{"formula": "PbThO4", "sg": "C2/c, monoclinic", "xc": "HSE06+D3", "formation energy [eV atom⁻¹]": -2.40}
{"formula": "Ni2GeTe", "sg": "P3m1, trigonal", "xc": "r2SCAN", "formation energy [eV atom⁻¹]": -0.23}